Simulation summary

formula & case & method & remark & Mo 3d5/2 core-level binding energy relative to E$_{F}$ (calibrated against one experimental peak) [eV] & molybdenum 3d5/2 core-electron binding energy shift (ΔCEBE) from the same level in the substrate [eV] \\
\hline
bare Mo(110) & surface Mo atom (bonded to H and 10 Mo, and to 2 C and Mo of the adsorbate; 0.1 Å above the adsorbate-free surface's top heavy atom) beside reacted Mo(C6H6)2 (split into C12H11Mo (on Mo) and H (on Mo)), coverage 0.89 per nm² & PBEsol ΔSCF on r2SCAN+rVV10 geometries & its lab check passed, but had no case like this; other products may be lower & 227.96 & 0.06 \\